DFT results

Compound & Symmetry & System & Theory & Result & measured \\
\hline
Cs2SrOsO6 & Fm-3m, no. 225 & - & SevenNet-l3i5+D3(BJ) (machine-learned potential) & G_H 31.63 GPa; Young's modulus (Voigt–Reuss–Hill average) 82.54 GPa; C11 120.5 GPa; C12 45.30 GPa; C44 28.17 GPa; Hill-averaged Poisson ratio 0.304 & - \\
AgCuHgSiSe4 & I-4, no. 82 & - & GGA-PBEsol & G_H 19.32 GPa; Young's modulus (Voigt–Reuss–Hill average) 52.62 GPa; C11 81.95 GPa; C12 56.06 GPa; C13 55.68 GPa; C33 74.35 GPa & - \\
Sr2AuO2Br & R-3m, no. 166 & - & MACE-MPA-0 (machine-learned potential) & G_H 14.39 GPa; Young's modulus (Voigt–Reuss–Hill average) 38.86 GPa; C11 69.84 GPa; C12 35.56 GPa; C13 25.10 GPa; C33 77.89 GPa & - \\
Al5N4P & Imm2 & - & PET-OMAD-S (machine-learned potential) & G_H 89.83 GPa; Young's modulus (Voigt–Reuss–Hill average) 227.1 GPa; Hill-averaged Poisson ratio 0.264; theoretical Vickers hardness (H_v, empirical model) 13.56 GPa; polycrystalline longitudinal elastic wave velocity v_l 9.531 km s⁻¹; v_t (polycrystal) 5.397 km s⁻¹ & - \\
CaZnSi2N4 & I-4, no. 82 & - & PET-MAD-S 1.6 (machine-learned potential) & G_H 84.72 GPa; Young's modulus (Voigt–Reuss–Hill average) 216.9 GPa; C11 312.2 GPa; C12 93.44 GPa; C13 138.8 GPa; C33 166.8 GPa & - \\
cotunnite (lead chloride) & Pnma, no. 62 & external pressure of 4 GPa & r²SCAN & G_H 16.76 GPa; Young's modulus (Voigt–Reuss–Hill average) 45.52 GPa; Hill-averaged Poisson ratio 0.358; polycrystalline longitudinal elastic wave velocity v_l 3.443 km s⁻¹; v_t (polycrystal) 1.618 km s⁻¹ & PbCl2 (orthorhombic, Pnma) at ambient pressure: shear modulus 10.24 GPa (single crystal, 298 K, isotropic Hill average from single-crystal elastic constants, Brillouin scattering), Poisson's ratio 0.342 (single crystal, 298 K, isotropic Hill average from single-crystal elastic constants, Brillouin scattering), longitudinal speed of sound 2.698 km/s (single crystal, 298 K, isotropic Hill average from single-crystal elastic constants, Brillouin scattering), transverse speed of sound 1.323 km/s (298 K, isotropic Hill average from single-crystal constants, Brillouin scattering elastic constants) \\
CsLiO2Cl & Cm & - & SevenNet-0 (machine-learned potential) & G_H 6.36 GPa; Young's modulus (Voigt–Reuss–Hill average) 16.67 GPa; Hill-averaged Poisson ratio 0.309; polycrystalline longitudinal elastic wave velocity v_l 2.921 km s⁻¹; v_t (polycrystal) 1.534 km s⁻¹; θ_D from the mean sound velocity 173.6 K & - \\
In2GaSb2As & P3m1, no. 156 & - & GGA-PBEsol & G_H 23.85 GPa; Young's modulus (Voigt–Reuss–Hill average) 61.52 GPa; C11 83.99 GPa; C12 33.07 GPa; C13 27.91 GPa; C33 93.45 GPa & - \\